Computed values

Sr2Ca2Cu3GaO9 (Ima2) / DFT-r2SCAN / compression modulus: 126 GPa
SrLa6Te8 (#225) / r2SCAN+rVV10 / compression modulus: 50 GPa
Y2NiGa3 (#8) / DFT-r2SCAN / compression modulus: 89 GPa
V5W2Ir (I4/mmm) / DFT-r2SCAN / compression modulus: 259 GPa
Sr2MgPt2Sn3 (Cm) / DFT-r2SCAN / compression modulus: 59 GPa
HfCoRuAl (F-43m) / DFT-r2SCAN / compression modulus: 204 GPa
Ba2Ti7O16 (#148) / DFT-r2SCAN / compression modulus: 202 GPa
VSbSe3 (Pnma) / r2SCAN+rVV10 / compression modulus: 35 GPa
PdTi4S8 (C2/m) / DFT-r2SCAN / compression modulus: 64 GPa
La4Pd10In21 (#12) / DFT-r2SCAN / compression modulus: 87 GPa
Ni9AlB8 (#63) / DFT-r2SCAN / compression modulus: 254 GPa
TaAuAl2 (#123) / DFT-r2SCAN / compression modulus: 163 GPa
Mn6O11F (C2) / r2SCAN+U / compression modulus: 217 GPa
Zr2FePdSb2 (#122) / DFT-r2SCAN / compression modulus: 138 GPa
Ag4SeF3 (#139) / DFT-r2SCAN / compression modulus: 80 GPa
LaPd6Sn (#123) / DFT-r2SCAN / compression modulus: 136 GPa